Computed values

- HfTiPt3 (space group Cmcm): DFT (LDA) (remark: doubtful: it includes the strain energy of another functional's geometry) mixing enthalpy with respect to I4/mmm Hf2Pt3 and I4/mmm Ti2Pt3 5.107 meV/atom